With r2SCAN, we obtain for a Ga atom (bonded to 4 O; 3.91 Å from the defect) at an O vacancy (charge +2; the missing O was bonded to 2 In and 2 Zn; nearest metals Zn at 2.2 Å, In at 2.3 Å, In at 2.4 Å, Zn at 2.5 Å and Zn at 3.4 Å) in glassy InGaZnO4 (remark: not checked against measurements; a learned potential made the glass; without the cell's charged background, about 0.2 eV higher per unit of positive charge; with the core hole its sign may differ) an initial-state Ga 1s binding-energy shift (relative to its element's mean in the defect-free film) of 0.02 eV and an initial-state Ga 1s binding-energy shift (relative to the same atom without the defect) of 0.07 eV.